Task: estimate the LDA result for ordered SnS₀.₂₅Se₀.₇₅ (No. 6).
Answer: electron effective mass 0.17 m_0

Q: What does MS2 give for Ti₂Ta₂Si₃Ge (No. 25) ((2,2) superlattice)?
A: The calculated electronic band gap is 0.00 eV.

Q: What does PBE+D3(BJ) give for a sheet of InGaSeTe (two layers, turned 180°, Se over a hollow)?
A: The bilayer E_bind per unit area is 0.309 J m-2.

Q: What does r²SCAN give for Ti₂ZrHfN₄ (No. 8) ((1,1) superlattice)?
A: The mass density is 8.122 g cm⁻³, the average nearest-neighbor distance ⟨dNN⟩ is 2.150 Å, the unit cell dimension a is 10.34 Å, the cell length b is 3.119 Å, the c lattice constant is 5.425 Å and the cell angle beta (conventional cell) is 99.91 °.

Task: estimate the PBE result for Nb₂PSbS₂ (No. 8).
Answer: mean atomic volume 19.4 Å3/atom

Q: What does PBEsol give for NbZrCaBaO₆ (No. 8) ((1,1) superlattice) (remark: doubtful)?
A: The density of electronic states g(E) within roughly 0.4 eV on either side of the Fermi level is 0.202 states/eV per atom.

Q: What does LDA give for a two-dimensional structure of tungsten(IV) sulfide (bilayer, one layer rotated by 180°, S directly above S)?
A: The E_vac − E_CBM is 4.08 eV.

Task: estimate the PBE result for MgCd3S4 (P-43m).
Answer: mean atomic volume 25.3 Å3/atom

Q: What does SevenNet-l3i5+D3(BJ) (machine-learned potential) give for RbAgY2F8 (P2/m) (1 + 1 superlattice)?
A: The mean atomic volume is 16.1 Å3/atom.

Task: estimate the PBEsol result for NiCoAsP (No. 156) ((1,1) superlattice) (remark: doubtful: it includes the strain energy of another functional's geometry).
Answer: formation energy -0.41 eV/atom

Q: What does vdW-DF-cx give for a sheet of NbS2 (two layers, parallel, S over a hollow)?
A: The density of electronic states g(E) within roughly 0.2 eV on either side of the Fermi level is 0.840 states/eV per atom.

Task: estimate the PBE result for TlMgH₃ (No. 221).
Answer: mean atomic volume 13.2 Å3/atom